Task: estimate the LAK result for TiGa2 in No. 65 (+2.4% uniaxial deformation along [010]).
Answer: computed bandgap energy 0.0 eV

Task: estimate the SevenNet-0 (machine-learned potential) result for Ba2CdF6 in I4/mmm.
Answer: lowest ω_opt(Γ) (< 0 if imaginary) -51.02 cm-1

Task: estimate the GGA-PBEsol result for PbN3I in P21/m.
Answer: lowest ω_opt(Γ) (< 0 if imaginary) 18.76 cm-1, average ε_∞ 6.743, strong optical absorption onset E_onset at 10 μm⁻¹ 2.352 eV, reflectance at 589 nm 29.75 %, real refractive index (589 nm) 3.399 and absorption index k at 589 nm 0.040

Q: What does DFT-LDA give for Co2PtPd in No. 47?
A: The cell volume per atom is 12 Å^3/atom.

Task: estimate the r²SCAN+rVV10 result for C4H16Cl6N2Pt in Immm.
Answer: computed minimum direct band gap 2.453 eV

Q: What does HSE give for Sn2CdHgSe4 in P2/m?
A: The computed bandgap energy is 0.0 eV.

Task: estimate the GGA-PBEsol result for Mo2S2SeTe in No. 11.
Answer: reflectance at 589 nm 37.50 %, real refractive index (589 nm) 3.670, absorption index k at 589 nm 1.296, real refractive index (193 nm) 1.526 and absorption index k at 193 nm 2.087

Task: estimate the GGA-PBEsol result for MnNi4 in No. 87.
Answer: cell volume per atom 11 Å^3/atom

Q: What does GGA-PBEsol give for Mg2TaSe3 in No. 164 (remark: without LO-TO splitting)?
A: The maximum zone-center phonon frequency (no LO-TO splitting) is 319 cm-1.

Task: estimate the HISS result for DyAgSe2 in No. 166 (remark: doubtful: the run may have ended in a false, metastable or unconverged electronic or spin state).
Answer: computed bandgap energy 0.0 eV

Task: estimate the HSE result for Ag4SiGeS6 in Cm (at 2 GPa).
Answer: computed minimum direct band gap 2.339 eV

Task: estimate the MS-B86bl result for MnH2 (manganese dihydride) in No. 139 (at p = 5 GPa) (remark: not the ground state).
Answer: cell volume per atom 6 Å^3/atom